Calculated properties

Task: estimate the LC-ωPBE-D3(BJ)/SMD//B3LYP-D4 result for Al-O bond breaking by HF(aq) plus H3O⁺(aq) in Al2O3 modeled as an Al(OH)F(H2O)-OAl(OH)2(H2O) cluster (microsolvated by 3 additional H2O, c(preassociated etchant) = 1 mol/L, entering ligand first adds to the metal center) (remark: this method missed its lab check; the change with temperature is unreliable; the metal has fewer neighbors than in many solids, so may react far more easily than its film; the metal may hold too few waters; ωB97M-V's barriers on metals are below measured ones; forms with a further bridge, which can be much lower, were left out).
Answer: log10 of the per-bond transition state theory rate in s⁻¹ at 80 °C with 1 M preformed etchant complex 7.6

Q: What does r2SCAN give for a missing Ge atom in rutile germanium dioxide (total magnetic moment 2 μB for q = 0 and 1 μB for q = -1) (remark: the same atoms are lower as another defect; the spin is unsure; such values missed their lab check)?
A: The E(q = 0, Req of q = -1) − E(q = 0, Req of q = 0) is 0.79 eV, the electron–phonon coupling strength (Huang–Rhys factor) in charge state 0, from the geometry of charge state -1 is 16, the effective phonon energy ħΩ in charge state 0, along the 0/-1 configuration coordinate is 36 meV, the E(q = -1, Req of q = 0) − E(q = -1, Req of q = -1) is 0.96 eV, the electron–phonon coupling strength (Huang–Rhys factor) in charge state -1, from the geometry of charge state 0 is 19 and the effective phonon energy ħΩ in charge state -1, along the 0/-1 configuration coordinate is 40 meV.

Task: estimate the r²SCAN on HSE06 geometries result for Zn on Ga's site next to interstitial F in wurtzite GaN in P63mc (charge -1, spin 1/2, about Cs symmetry, nucleus: Ga with 4 N at 1.94 to 1.95 Å, 4.14 Å from the atom with the most spin, mean of 2 alike).
Answer: ⁶⁹Ga quadrupole coupling constant 1.72 MHz and spin density integrated over the atom's Voronoi cell 0.002 electrons

Q: What does binary-encounter-Bethe (BEB) theory on G0W0 levels//ωB97X-D3(BJ) give for gaseous Mg(OH)(OMe) (name: hydroxo(methoxo)magnesium) (remark: not checked against measurements)?
A: The total electron-impact ionization cross section at 10 eV is 0.00896 Å², the total electron-impact ionization cross section at 12 eV is 0.538 Å², the total electron-impact ionization cross section at 15 eV is 1.56 Å², the total electron-impact ionization cross section at 20 eV is 3.71 Å², the total electron-impact ionization cross section at 30 eV is 6.65 Å² and the total electron-impact ionization cross section at 50 eV is 9.18 Å².